We ran r2SCAN+D3(BJ) on Cu₂I₆Te in R-3, No. 148 (remark: doubtful) and found that its effective mass of electrons is 0.49 mₑ. When Lu2Ge2O7 in C2/m is calculated with DFT-HSE06, the Debye characteristic temperature from elastic data is 407.3 K. When Pb₂S₃SeZn₂ in P3m1, No. 156 is calculated with DFT-PBEsol, the effective mass of electrons is 0.38 mₑ. When CuIr₂Mo in P4/mmm, No. 123 is calculated with DFT-r2SCAN, the volume per atom is 13.9 Å³ per atom.